Computed values

O₂ on Ru/Si-terminated RuSi(110) (CsCl prototype) was studied in optB88-vdW//rev-vdW-DF2 (remark: the same calculation in rev-vdW-DF2 missed its lab check), where its surface binding energy of the adsorbate, Eb (negative if bound) equals -1.65 eV and its formation energy with H₂O(g) and H₂(g) as reference states equals 3.12 eV.
An O atom (bonded to 2 In, 1 Ga and 1 Zn at 1.86 to 2.50 Å) in amorphous multicomponent oxide with In, Ga and Zn cations in a mole ratio of 2:2:1 (pristine structure from quench run 8) was studied in LAK on r2SCAN geometries (remark: such values missed their lab check; a learned potential made the glass), where its ¹⁷O C_Q equals 5.39 MHz.
Within ωB97M-V//r2SCAN+rVV10, the ligand transfer O* + Hhfac → O-H* + hfac*, which hands hfac to a top Sn atom (originally bonded to 5 O) on pristine rutile SnO₂(110) (1.29 nm² surface cell) (remark: not checked against measurements; sensitive to the slab's thickness) is found to have an adsorption energy of the reactant in the initial state, negative when bound of -1.82 eV and a reaction energy relative to the separated reactants of -3.42 eV.
an extra carbon atom in an interstitial position near the SiO₂/SiC(11-20) boundary (4H polytype) (0.9 Å into the 4H-SiC from interface 1, bonded to 1 C + 2 Si at charge +2, bonded to 1 C + 3 Si at charge -2) was studied in r2SCAN (remark: one site in one model; shallow levels aren't counted; a lower state of another sort isn't counted; the defect moves or rebonds away from this site), where its favoured charge state with the Fermi energy at the 4H-SiC VBM equals 1 e and its thermodynamically stable charge state with the Fermi level at the 4H-SiC CBM equals 0.00 e.